Task: estimate the ωB97M-V/SMD//B3LYP-D4 with 12 explicit outer waters plus a DLPNO-CCSD(T) correction found without them result for the aqueous equilibrium [Hf(OH)2(H2O)6]²⁺ + NO3⁻ + H⁺ ⇌ [Hf(NO3)(OH)(H2O)5]²⁺ + 2 H2O (ligand, in any protonation state: nitrate) (remark: not checked against measurements, and ωB97M-V/SMD's mean absolute error on binding constants is 1.8 log units).
Answer: log10 of the equilibrium constant at 25 °C 5.9

Task: estimate the RPBE result for diffusive transport of F in a bulk bcc W matrix (remark: the same calculation in r2SCAN missed its lab check).
Answer: energy of the substitutional F above the most stable state of F there 0.00 eV and energy of the interstitial F above the most stable state of F there 0.81 eV

Q: What does rev-vdW-DF2 give for CHCHCH(ads) → C2H2(ads) + CH(ads) on mixed-terminated (Al/Ni) NiAl(110)?
A: The C-C distance in the transition state (breaking bond) is 1.90 Å, the magnitude of the transition state's imaginary frequency (rigid slab) is 367 cm-1, the net Bader charge on the adsorbate in the transition state is -2.27 e and the zero-point correction to the forward barrier is -0.08 eV.

Q: What does r²SCAN give for an In atom (bonded to 5 O; 3.99 Å from the defect) at interstitial H (charge -1; as H on metal; nearest metals Zn at 1.7 Å, Zn at 1.8 Å, Zn at 2.4 Å, Zn at 2.6 Å and Zn at 2.6 Å) in amorphous In-Ga-Zn oxide (In:Ga:Zn = 1:1:4) (remark: such values missed their lab check, which had only other elements; a learned potential made the glass; usually not the lowest form at this charge)?
A: The quadrupole coupling C_Q of ¹¹⁵In is -199 MHz and the field-gradient asymmetry η is 0.83.

Q: What does DD-r²SCAN give for a C atom occupying an O lattice site (CO) in β-gallia (on the O site with 3 Ga neighbours at a mean 1.87 Å, net spin 1 μB at charge +5 and 0 μB at charge +4) (remark: it has rearranged away from the named sites; the same atoms are lower as another defect; an unsure charge correction; such values missed their lab check)?
A: The relaxation energy (charge +5, from the geometry of charge +4) is 1.52 eV and the relaxation energy (charge +4, from the geometry of charge +5) is 2.36 eV.

Q: What does B3LYP-D4/C-PCM give for the second transition state in the aqueous cleavage of the Ge-Sn bond of GeF3-SnH3 (a cluster model of GeSn) by water (3 further explicit waters, in pure water, associative path; at this point: Ge-Sn breaks and 2 H transfers)?
A: The Ge-Sn distance (bond to the leaving group) is 3.803 Å and the magnitude of the imaginary frequency is 60 cm-1.

Task: estimate the optB88-vdW//rev-vdW-DF2 result for OCHC(O)O(a) → OC(O)CO(a) + H(a) on the Cu(111) facet (remark: the same calculation in rev-vdW-DF2 missed its lab check).
Answer: activation barrier from the adsorbed reactant 1.24 eV

Q: What does PBEsol give for C segregated at the Σ3 (111)[1-10] symmetric tilt grain boundary in fcc Ir (one solute atom per 0.77 nm²) (remark: only its sign in r2SCAN was checked against measurements)?
A: The Rice-Wang change in the work of separation per solute atom (negative if embrittling) (solute left where the cleavage finds it) is -0.67 eV.

Q: What does r²SCAN give for one impact of a neutral 14.3 eV Xe atom on pristine platinum (111) surface (incident at 45° from the normal, on a line that passes 0.97 Å from Pt at the top and 1.34 Å from Pt at the top, slab at 0 K, at the moment of the greatest force on the projectile) (remark: not checked against measurements; one trajectory, not a mean)?
A: The potential energy (relative to the slab at rest and the projectile far away) is 6.41 eV.

Task: estimate the PBE0-D3(BJ) result for the gas-phase reaction Ti(NMe2)3(Me-amd) → Ti(NMe2)3 + Me-amd (Me-amd: N,N'-dimethylacetamidinato) (remark: not checked against measurements).
Answer: bond dissociation enthalpy at 298 K 360.7 kJ/mol and reaction entropy at 298 K and 1 bar 197 J/(mol K)

Q: What does r²SCAN+rVV10 give for polar orthorhombic (Pca21) HfO2 with Mg on 3.12% of the cation sites and compensating vacancies on 1.56% of the O sites (clamped to the polar phase's (001) plane at 0% biaxial strain, in its own lowest orientation, one quasi-random Hf31MgO63 cell)?
A: The mean Bader charge of Mg is 1.77 e, the mean Bader charge of Hf is 2.73 e and the mean Bader charge of O is -1.37 e.

Q: What does r²SCAN give for substitutional N on the O site in amorphous In-Zn-O (In:Zn = 1:2) (at an O site originally bonded to Zn at 1.92 Å, Zn at 1.99 Å, Zn at 2.08 Å, In at 2.10 Å) (remark: a learned potential made the glass; not checked against measurements, and a related check on crystals missed; a single hole may be bound too weakly; one site in one model)?
A: The transition level below conduction band (+1/0) is 0.05 eV, the transition level below conduction band (0/-1) is 0.42 eV, the transition level above valence band (+1/0) is 0.92 eV and the transition level above valence band (0/-1) is 0.55 eV.

Task: estimate the r²SCAN result for interstitial Co diffusion in rutile stannic oxide (path: the lowest for long-range travel along one line, charge +2) (remark: the supercell may bias an open shell's anisotropy; not checked against measurements).
Answer: slope of the migration barrier with tensile biaxial strain in the (001) plane -16 meV/% and slope of the migration barrier with tensile strain under uniaxial stress along [100] -3 meV/%

Q: What does RPBE//rev-vdW-DF2 give for the reaction CH3C(CH)N* → CH3C(C)N* + H* on Co(0001) (remark: not checked against measurements)?
A: The reaction energy (each species adsorbed separately) is 0.13 eV.

Q: What does HSE06 ΔSCF on r²SCAN+rVV10 geometries give for a Si atom (in C4H12NSi; bonded to 2 C and N, and to N of the surface) of reacted SiMe2(NMe2)2 (split into C4H12NSi (on Al and N) and C2H6N (on Al)) on bare AlN(10-10) (coverage 1.08 per nm²) (remark: its lab check passed, but had no case like this; other products may be lower)?
A: The core-level Si 2p3/2 binding energy (from the vacuum level of the adsorbate-free surface, calibrated to one measured line) is 106.19 eV.

Q: What does r²SCAN ΔSCF on r²SCAN+rVV10 geometries give for a Zn atom (in C2H5Zn; bonded to C, and to 3 Ru of the surface) of the adsorbed product of the step ZnEt2 → ZnEt* + Et* on pristine ruthenium (0001) substrate (coverage 0.99 per nm²) (remark: its lab check passed, but had no case like this; its calibration, in a metal, may not carry over; the product may have lower forms)?
A: The core-level Zn 2p3/2 binding energy (from the Fermi level, calibrated to one measured line) is 1020.84 eV.

Task: estimate the ωB97M-V//ωB97X-D3(BJ) result for the gas-phase ion-pair formation e⁻ + Ru(CO)4(NMe3) → Ru(CO)4⁻ + NMe3⁺ + e⁻ (remark: not checked against measurements).
Answer: thermochemical threshold energy at 0 K 7.08 eV

Q: What does HSE06 give for amorphous InGaZnO4 with one O atom replaced by N (at an O site originally bonded to Ga at 1.82 Å, Zn at 2.01 Å, In at 2.11 Å, Fermi level at the conduction band minimum, against ½N2 and ½O2) (remark: a learned potential made the glass; not checked against measurements, and a related check on crystals missed; a single hole may be bound too weakly; one site in one model)?
A: The formation energy (charge 0) is 4.68 eV.

Task: estimate the LAK on r²SCAN geometries result for an O atom (bonded to 4 In; 3.68 Å from the defect) at an O vacancy (charge 0; the missing O was bonded to 3 In; nearest metals In at 1.8 Å, In at 2.2 Å, In at 2.3 Å, In at 2.8 Å and Ga at 3.8 Å) in amorphous In-Ga oxide (In:Ga = 3:1) (remark: such values missed their lab check; a learned potential made the glass).
Answer: quadrupole coupling C_Q of ¹⁷O 2.86 MHz

Q: What does PBEsol on rescaled r²SCAN geometries give for an unsupported (001) film with a thickness of 1.07 nm, made of titanium disilicide (Fddd) (with a the shortest axis and c the longest, 5 atomic layers, with 5.1 N atoms/nm² adsorbed in an ordered layer on the top face, 300 K, current along [100]) (remark: not checked against measurements)?
A: The ballistic conductance per width (Fermi level shifted by -0.2 eV) is 6.31 G₀/nm, the ballistic conductance per width (Fermi level shifted by -0.1 eV) is 5.24 G₀/nm, the ballistic conductance per width (Fermi level shifted by +0.1 eV) is 6.73 G₀/nm and the ballistic conductance per width (Fermi level shifted by +0.2 eV) is 7.66 G₀/nm.

Q: What does ωB97M-V//PBE0-D3(BJ) give for the gas-phase reaction La(dmap)3 → La(dmap)2 + dmap (dmap: 1-dimethylamino-2-propoxo) (remark: not checked against measurements; the functionals disagree widely)?
A: The bond dissociation enthalpy at 298 K is 530.2 kJ/mol, the Gibbs energy of reaction at 298 K and 1 bar is 468 kJ/mol, the Gibbs energy of reaction at 500 K and 1 bar is 423 kJ/mol and the Gibbs energy of reaction at 700 K and 1 bar is 378 kJ/mol.

Task: estimate the PBEsol result for Ru at the Cu(001)/TiN(001) coincidence interface (one solute atom per 0.83 nm², matched at 13:9 surface cells, rotated by 33.7°, TiN strained by 1.5% and 1.5%) (remark: not checked against measurements; an idealized interface, with no sites tried inside the TiN).
Answer: segregation energy from a substitutional site in bulk Cu (negative if bound) (most stable site) -0.95 eV

Task: estimate the HSE06 result for Fe at an interstitial site (Fe_i) in monoclinic hafnium dioxide (P21/c) (charge +1, spin 3/2, about Ci symmetry, nucleus: O with 4 Hf at 2.17 to 2.27 Å, 2.61 Å from the atom with the most spin, mean of 2 alike).
Answer: net p spin on the atom (in its PAW sphere) 0.015 electrons

Task: estimate the r²SCAN+rVV10//rev-vdW-DF2 result for surface decomposition of CH3C(O)CHC(CH2)O* to CH3CCHC(CH2)O* + O* on the Al termination of θ-CuAl2(001) (remark: not checked against measurements).
Answer: reaction energy (each species adsorbed separately) -1.17 eV